DFT results

Task: estimate the r²SCAN+rVV10 result for trigonal Bi2Se (space group #164).
Answer: crystallographic density Dx 8.85 g/cm³, formation energy with respect to competing phases 58 meV atom⁻¹, cohesive energy (E_coh) 2.76 eV atom⁻¹ and density of states at the Fermi level 0.474 per eV per atom

Q: What does DFT (r2SCAN) give for trigonal BaMgO2 (space group #152)?
A: The crystallographic density Dx is 4.74 g/cm³, the formation energy with respect to competing phases is 55 meV atom⁻¹ and the cohesive energy (E_coh) is 5.17 eV atom⁻¹.

Q: What does DFT (r2SCAN) give for orthorhombic MoTcB (space group #63)?
A: The crystallographic density Dx is 9.70 g/cm³, the formation energy with respect to competing phases is 99 meV atom⁻¹, the cohesive energy (E_coh) is 6.31 eV atom⁻¹ and the density of states at the Fermi level is 0.64 per eV per atom.

Q: What does DFT (r2SCAN) give for trigonal ZnAl2 (space group #164)?
A: The crystallographic density Dx is 4.26 g/cm³, the formation energy with respect to competing phases is 26 meV atom⁻¹, the cohesive energy (E_coh) is 2.86 eV atom⁻¹ and the density of states at the Fermi level is 0.33 per eV per atom.

Task: estimate the r²SCAN+rVV10 result for orthorhombic As2Se5 (space group #43).
Answer: crystallographic density Dx 4.22 g/cm³, formation energy with respect to competing phases 56 meV atom⁻¹ and cohesive energy (E_coh) 2.85 eV atom⁻¹
Experiment gives As2Se5 (amorphous, glass) a density of 4.53 g/cm³.

Task: estimate the DFT (r2SCAN) result for orthorhombic KY(TeO3)2 (space group #62).
Answer: crystallographic density Dx 4.52 g/cm³, formation energy with respect to competing phases -27 meV atom⁻¹ and cohesive energy (E_coh) 4.69 eV atom⁻¹

Q: What does r²SCAN+rVV10 give for parkerite-type Ni3Bi2Se2?
A: The crystallographic density Dx is 9.33 g/cm³, the formation energy with respect to competing phases is -10 meV atom⁻¹, the cohesive energy (E_coh) is 3.83 eV atom⁻¹ and the density of states at the Fermi level is 0.31 per eV per atom.
As measured, it has a density of 9.21 g/cm³ (Bi2Ni3S2 type (parkerite), single crystal, X-ray density, X-ray diffraction).

Task: estimate the DFT (r2SCAN) result for orthorhombic CsHoZnTe3 (space group #63).
Answer: crystallographic density Dx 5.65 g/cm³ and formation energy with respect to competing phases -26 meV atom⁻¹
In experiments on CsHoZnTe3 (Cmcm), the density is 5.847 g/cm³ (orthorhombic, 153 K, calculated from X-ray cell).